Formula  Symmetry  Functional  Remark  Total magnetic moment per atom [μB/atom]
LiCrS2  Fd-3m, No. 227  r2SCAN+rVV10  -  0.8
Mo3Se4  P6_3/m, No. 176  DFT-r2SCAN  the magnetic order is undecided  0.2
Ti2Sn  P63/mmc  DFT-PBE  -  0.0
RbLuV2O7  R3  DFT-r2SCAN  -  0.0
PrP2  P2_1/c, No. 14  DFT-PBE  4f moments left out  0.0
CaZn2Sb2  P-3m1  r2SCAN+rVV10  -  0.0
Pm3Ac2As2S2  P-3m1, No. 164  r2SCAN+rVV10  4f moments left out; the magnetic order is undecided  0.2
MgMn2Ga2Ge  P4/nmm, No. 129  r2SCAN+rVV10  -  0.0
BaMgGe  P-6m2, No. 187  DFT-r2SCAN  -  0.0
Al7C3N3  P63mc  DFT-r2SCAN  -  0.0
CsLuHf2O6  Immm, No. 71  r2SCAN+rVV10  -  0.0
Fr2TlLuCl6  Fm-3m, No. 225  HSEsol  -  0.0
CuGaI4  I-4  DFT-r2SCAN  -  0.0
Pd2CuZn  I4/mmm, No. 139  r2SCAN+rVV10  -  0.0
Ni2ZrGa  R-3m, No. 166  DFT-r2SCAN  -  0.0
Hg7F12  P4/mmm, No. 123  DFT-r2SCAN  -  0.0
CaBeSi  P6_3/mmc, No. 194  DFT-PBE  -  0.0
Lu3SnC  Pm-3m, No. 221  DFT-r2SCAN  -  0.0
CeSi2  I4_1/amd, No. 141  DFT-PBE  -  0.0
BaMg2Sb2  I4/mmm, No. 139  HSEsol  -  0.0
(C2HN3Cl2)(Cl2)  P-1, No. 2  r2SCAN+D3  -  0.0
monoclinic YNiO3 perovskite  -  r2SCAN+U  -  0.2
WNi2Os3  P2_1/m, No. 11  DFT-PBE  -  0.0
Cs2Ag2TiTe4  P4_2/mcm, No. 132  DFT-PBE  -  0.0
AsO2Cl3  C2/c, No. 15  r2SCAN+D4  -  0.0
chalcopyrite CdSnAs2  -  DFT-PBE  -  0.0
Y2PtSn  P2_1/m, No. 11  DFT-r2SCAN  -  0.0
Y2Ni8B2H3  P6mm, No. 183  DFT-PBE  -  0.0
Cd3BeS4  Cmcm, No. 63  r2SCAN+rVV10  -  0.0
Na3MoCl6  P-31c, No. 163  r2SCAN+U+rVV10  the magnetic order is undecided  0.3
LiInSi2O6 pyroxene  -  DFT-r2SCAN  -  0.0
Na2Mg3Cl8  R-3m, No. 166  r2SCAN+rVV10  -  0.0